{"formula": "Cd2K2F2Br3Cl", "sg": "Pm", "xc": "PBEsol", "mixing energy relative to KCdFCl2 and KCdFBr2 in the P21/m structure [meV per atom]": 2.275}